Simulation summary

Formula  Case  Method  Remark  Result
layer of adsorbed C₂H₅ on aluminum-terminated RuAl (100)  A = 1.07 nm²  r2SCAN+rVV10//rev-vdW-DF2  not checked against measurements  adsorbate formation energy averaged over the layer, 0.9 nm⁻², with chemical potentials set by CH₄(g) and H₂(g) 0.96 eV; adsorbate formation energy averaged over the layer, 2.8 nm⁻², with chemical potentials set by CH₄(g) and H₂(g) 0.96 eV; adsorbate formation energy averaged over the layer, 3.7 nm⁻², with chemical potentials set by CH₄(g) and H₂(g) 0.96 eV; adsorbate formation energy averaged over the layer, 4.7 nm⁻², with chemical potentials set by CH₄(g) and H₂(g) 0.99 eV; adsorbate formation energy averaged over the layer, 5.6 nm⁻², with chemical potentials set by CH₄(g) and H₂(g) 1.04 eV; adsorbate formation energy averaged over the layer, 6.5 nm⁻², with chemical potentials set by CH₄(g) and H₂(g) 1.19 eV
an adlayer of MeCp on Ir(211)  1.82 nm² cell  RPBE//rev-vdW-DF2  not checked against measurements  adsorbate formation energy averaged over the layer, 0.5 nm⁻², with chemical potentials set by CH₄(g) and H₂(g) 5.59 eV; adsorbate formation energy averaged over the layer, 1.1 nm⁻², with chemical potentials set by CH₄(g) and H₂(g) 5.64 eV; adsorbate formation energy averaged over the layer, 1.6 nm⁻², with chemical potentials set by CH₄(g) and H₂(g) 5.83 eV; adsorbate formation energy averaged over the layer, 2.2 nm⁻², with chemical potentials set by CH₄(g) and H₂(g) 5.95 eV; adsorbate formation energy averaged over the layer, 2.7 nm⁻², with chemical potentials set by CH₄(g) and H₂(g) 6.64 eV; adsorbate formation energy averaged over the layer, 3.3 nm⁻², with chemical potentials set by CH₄(g) and H₂(g) 7.18 eV
an adlayer of atomic C on Ni(111)  0.85 nm² cell  rev-vdW-DF2  not checked against measurements; the surface itself rearranges; lies above a mixture of thinner and denser layers in rev-vdW-DF2  adsorbate formation energy averaged over the layer, 7.1 nm⁻², with chemical potentials set by CH₄(g) and H₂(g) 1.57 eV
layer of N adatoms on C54-TiSi₂(131) with Si/Ti termination (lattice constants a < b < c)  A = 1.11 nm²  r2SCAN+rVV10//rev-vdW-DF2  not checked against measurements; the surface itself rearranges  ΔE_f per adsorbate at 16.3 nm^-2 vs. N₂(g), mean -1.35 eV